DFT results

According to HISS, a vacancy–aluminum defect pair (Vac_C–Al_Si) in 4H-SiC (h site of C, k site of Si, net magnetization 0 μB in the +1 charge state and 1 μB in the 0 charge state, +1 charge state in a metastable structure) (remark: such values missed their lab check) has a spectral width of the emission at T = 0 K (e⁻ capture, initial q = +1) of 0.36 eV and an emission linewidth at 0 K for hole capture by the 0 charge state of 0.41 eV.